DFT results

monoclinic ZrNbNiP (P2₁/m), (010)-oriented surface, film thickness 8.9 Å by HSE06 (remark: doubtful: it includes the strain energy of another functional's geometry) → surface energy 2.45 J/m²
Cr2Rh3Zn (P4/mmm), (110) surface, 8.5 Å film by r2SCAN (remark: doubtful) → surface energy 1.92 J/m²
MgIrP (Pnma), (100) surface, 6.4 Å film by r2SCAN+SOC → density of states within about 0.2 eV of the Fermi level 0.390 states/eV per atom
monoclinic Pd₈AuSn₂ (C2/m), (001)-oriented surface, film thickness 12.1 Å by PBEsol → work function 4.70 eV
MgHg2STe2 (Cm) by PBEsol → lattice constant a 7.648 Å, lattice constant b 4.434 Å, lattice constant c 10.80 Å, density 6.463 g/cm³, mean distance to the nearest neighbour 2.675 Å, mean distance from Te to its 4 nearest neighbours 2.782 Å
monoclinic MnPtSeS₃ (Pm) by r2SCAN (remark: not the ground state) → largest spin moment on one atom 3.238 μB
tetragonal BaPtIrGe₂ (I-4m2), neutral vacancy on the germanium sublattice (V_Ge), supercell of 25 atoms by r2SCAN → mean outward shift of the defect site's first shell of neighbours -0.127 Å, largest shift of a host atom 0.217 Å
Ba₂MgAsSb, thin (100)-oriented layer, around 10 Å in thickness, indices relative to the ordered structure's axes by HSE06 → theoretical smallest direct gap 1.264 eV